Computed values

When Cd4PbTe5 (cadmium lead telluride) (R-3m, #166) is calculated with DFT-PBEsol (remark: doubtful), the electronic density of states near the Fermi level (within about 0.2 eV) is 0.313 states/eV per atom.

We ran DFT-PBEsol on BaAl2NbO6 (I-42m) and found that its electronic density of states near the Fermi level (within about 0.2 eV) is 0.590 states/eV per atom.

When InGa5BP7 (R3m) is calculated with PET-OMAD-S (machine-learned potential), the C44 is 39.72 GPa, the ν (Hill average) is 0.270, the Vickers hardness predicted by an empirical model is 6.650 GPa, the longitudinal acoustic velocity (polycrystalline average) is 5.771 km s⁻¹, the S-wave velocity of the polycrystalline material is 3.239 km s⁻¹ and the Debye temperature derived from elastic moduli is 398.5 K.

Experiment gives unstrained MnB2 (AlB2 type, P6/mmm) a saturation moment per atom of 0.0833 μB (bulk magnetic measurements). When manganese diboride (P6/mmm, #191) (+2.4% uniaxial strain along [0001]) is calculated with DFT (LDA), the magnetization M is 0.00 μB/atom.

We ran DFT-r2SCAN on NbNi4Pd2Zn intermetallic (P-4m2, #115) and found that its ΔE_f is -0.27 eV per atom.

We ran DFT-PBEsol on La2YIn3S6 (lanthanum yttrium indium sulfide) (C2/m, #12) (+2.25% biaxial strain in the (010) plane, other dimensions held) and found that its electron effective mass is 0.80 m_e.

We ran PBEsol+D3(BJ) on Cs2PbTe2 (cesium lead telluride) (Ibam, #72) (remark: doubtful: it includes the strain energy of another functional's geometry) and found that its ΔE_f is -0.81 eV per atom.

We ran PET-MAD-S 1.6 (machine-learned potential) on Ti10Zn8AlGa intermetallic (I4/mmm, #139) and found that its volume is 15.3 Å³/atom.